DFT results

BeSn/a-HfO₂ gate stack | r2SCAN meta-GGA (remark: a learned potential made the glass) | vacuum WF of the gate electrode with the dielectric removed 4.16 eV | unrelaxed work of separation 1.94 J m⁻²